Calculated properties

an O vacancy with 2 added H near the interface of Al<sub>2</sub>O<sub>3</sub> on Ga-terminated GaAs(001) (0.1 Å into the amorphous Al2O3 from interface 1, the upper cation-terminated (001) face of GaAs against Al2O3) was studied in HSE06 (remark: one site in one model; one charge is only metastable; this method missed its lab check), where its transition level above valence band of GaAs (0/-1) equals 1.91 eV.